Computed values

tetragonal RbLiTe (P4/nmm) / AK13 / CBM effective mass: 0.73 m₀
Sc2In2GaN5 (Immm) / BEEF-vdW / CBM effective mass: 0.14 m₀
rhombohedral CuCoS2 (R-3m) / PBEsol+U / CBM effective mass: 0.48 m₀
rhombohedral YHBrI (R3m) / rev-vdW-DF2 / CBM effective mass: 0.96 m₀
Ca2GeO4 (Fddd) / optB86b-vdW / CBM effective mass: 0.42 m₀
Ba2SrCaSe4 (P2/m) / PBEsol (remark: doubtful) / CBM effective mass: 0.40 m₀
ScSbSe2Te (Cm), sheet, 2 layers / r2SCAN+rVV10 (remark: doubtful: the gap is so narrow that the bands may be inverted) / CBM effective mass: 0.35 m₀
monoclinic NaLiMgTe2 (Cm) / HSE06 / CBM effective mass: 0.20 m₀
triclinic B5P2AsBiSb (P1) / LDA / CBM effective mass: 0.27 m₀
orthorhombic Sr3As2 (tristrontium diarsenide) (Immm) / r2SCAN+rVV10 (remark: doubtful: the gap is so narrow that the bands may be inverted) / CBM effective mass: 0.17 m₀
monoclinic Y2SnTe4 (C2/m) / HSE06 / CBM effective mass: 0.28 m₀
monoclinic PbMgAsO4F (C2/c) / r2SCAN / CBM effective mass: 0.97 m₀